First-principles data

crystal; case; functional; remark; result
H-passivated Si(100)-2×1 surface made up of H–Si–Si–H dimers; "band of the bend of CH bonded to two C and Hf (the 5th highest in wavenumber of 6 such; 2 modes per cell) at the reacting site after the step Si-H* + HfCp(NMe2)3 → Si-Hf(C5H5)(NMe2)2* + HNMe2, lateral cell size 1.2 nm²"; PBEsol; "not checked against measurements; the product may have lower forms"; absolute IR intensity A per cell (E-field perpendicular to the surface) 0.3 km/mol
amorphous SiO2 with a surface OH density of 4.1 nm⁻²; band of the O-H stretch of hydrogen-bonded OH bonded to Mo and Si (one mode per cell) at the reacting site before the step O-H* + O-MoCl4* → (O)2MoCl3* + HCl (earlier: MoCl5 binds at O-H and loses Cl as HCl), lateral cell size 1.5 nm²; r²SCAN+rVV10; "not checked against measurements; one small patch, and a learned potential made the glass"; absolute IR intensity A per cell (E-field perpendicular to the surface) 1.6 km/mol
otherwise H-covered 4H-SiC(000-1) with bilayer steps; "band of the antisymmetric Si-H stretch of SiH3 bonded to Si (one mode per cell) at the reacting site after the step SiH4(g) → SiH3* + H* (at an atom of a step's edge and the lower terrace's nearest (bare Si and bare C); with very narrow terraces), 2.6 nm² cell"; PBEsol; "not checked against measurements; the product may have lower forms; rough, from few k-points"; IR band intensity per simulation cell (sum over both field directions parallel to the surface) 200 km/mol
β-Si3N4(0001) with 6.0 NH2 and 6.0 NH per nm²; "band of the symmetric N-C stretch of CH3 bonded to N (mixed with the rock of CH3 bonded to N; one mode per cell) at the reacting site after the step N-H* + SiMe3(NMe2) → N-SiMe2(NMe2)* + CH4, 1.5 nm² cell"; PBEsol; "not checked against measurements; the product may have lower forms"; absolute IR intensity A per cell (E-field perpendicular to the surface) 18 km/mol
OH-covered monoclinic HfO2(-111) (2.3 terminal OH nm⁻², 2.3 bridging OH nm⁻²); "band of the bend of OH bonded to two Hf (the 2nd highest in wavenumber of 4 such; one mode per cell) at the reacting site after the step O-H* + SiMe3(NMe2) → O-SiMe3* + HNMe2, lateral cell size 1.3 nm²"; PBEsol; "not checked against measurements; the product may have lower forms"; absolute IR intensity A per cell (E-field perpendicular to the surface) 20 km/mol
(2×1)-reconstructed Ge(100) surface with each dimer capped by one OH and one H and all OH on the same side of the row; "band of the rock of CH3 bonded to Si (mixed with the antisymmetric Si-C stretch of CH3 bonded to Si; the 3rd highest in wavenumber of 3 such; 3 modes per cell) at the reacting site after the step O-H* + SiMe3(NMe2) → O-SiMe3* + HNMe2, lateral cell size 1.3 nm²"; PBEsol; "not checked against measurements; the product may have lower forms"; absolute IR intensity A per cell (E-field perpendicular to the surface) 2.7 km/mol
hydroxylated (0001) surface of α-Al2O3 at a bridging OH coverage of 15.3 nm⁻²; "band of the O-H stretch of OH bonded to two Al (the lower in wavenumber of 2 such; one mode per cell) at the reacting site before the step O-H* + SiMe2(NMe2)2 → O-SiMe2(NMe2)* + HNMe2, lateral cell size 1.4 nm²"; rev-vdW-DF2; not checked against measurements; absolute IR intensity A per cell (E-field perpendicular to the surface) 6.2 km/mol
Cu(111) (clean); "band of the rock of CH3 bonded to C (mixed with the C-C stretch of CH3 bonded to C; one mode per cell) at the reacting site after the step EtSH → SEt* + H* (EtSH dissociates at a bond to H), lateral cell size 0.9 nm²"; PBEsol; "not checked against measurements; the product may have lower forms"; absolute IR intensity A per cell (E-field perpendicular to the surface) 3.1 km/mol